Computed values

| Crystal | Symmetry | System | Theory | Remark | Result |
|---|---|---|---|---|---|
| SnTi2O6 | P-31m | aluminum on the titanium site, in the growth that favours it most | r²SCAN with HSE06 band edges | further charges may be stable | formation energy (charge 0, Fermi level at VBM) 1.51 eV; formation energy (charge -1, Fermi level at VBM) 2.36 eV |
| 6H-perovskite CaBa3Sb2O9 (010) | - | terminated by Ba2O2 (out of Ba2Sb2O2), with 2 O, 2 Sb (out of Ba2Sb2O2) and 4 O beneath | r2SCAN | - | surface energy 1.2 J m⁻² |
| indium(III) antimonide (InSb) | - | zinc on the indium site, in the growth that favours it most | r²SCAN+rVV10 with HSE06 band edges | - | formation energy for EF in the middle of the band gap 0.18 eV |
| gallium(III) nitride (GaN) | - | magnesium on the gallium site paired with germanium on the gallium site | HSE06 | - | Eb (Ge_{Ga}^• + Mg_{Ga}′ → (Ge_{Ga}–Mg_{Ga})^×, positive if bound) 0.52 eV |
| Ba3Si2As4 (001) | C2/c | Si-terminated, with As beneath | r²SCAN+rVV10 | - | change in distance of the outermost Si atoms from the slab midplane on relaxation -0.63 Å |
| ordered Cd0.5Zn0.5S | P-4m2 | missing cadmium atom, in the growth that favours it most | r²SCAN with HSE06 band edges | further charges may be stable | formation energy for EF in the middle of the band gap 1.80 eV |
| ordered Hg0.25Zn0.75Te | Pmn21 | nitrogen on the tellurium site, site 4b at 0.24 0.66 0.36 | r²SCAN+rVV10 with HSE06 band edges | - | E(0/−) - E_VBM 0.05 eV; E_CBM - E(0/−) 1.59 eV |
| ordered BaTe0.2Se0.8 (001) | Immm | terminated by half a plane of BaTe, with Se beneath | r²SCAN+rVV10 | - | surface energy 0.6 J m⁻² |
| RbLuS2 | R-3m | (10-14) surface, ending in S over RbLu | r²SCAN+rVV10 | - | change in distance of the outermost S atoms from the slab midplane on relaxation 0.00 Å |
| ordered Mg0.4Cd0.6Se | I-4m2 | lithium on the magnesium site | r²SCAN+rVV10 with HSE06 band edges | further charges may be stable | E(0/−) - E_VBM 0.40 eV; E_CBM - E(0/−) 1.85 eV |
| CuAlTeS | I212121 | (110) surface, ending in CuAlTe2 over CuAlS2, from the bulk band edges | r2SCAN | - | ionization potential 5.3 eV |
| In2Au2La (101) | I4/mmm | La-terminated, with In beneath and, on the other side, In-terminated, with Au beneath | r2SCAN | - | average surface energy 0.99 J m⁻²; average of the principal surface stresses (mean of both faces, tension positive) 0.7 N/m |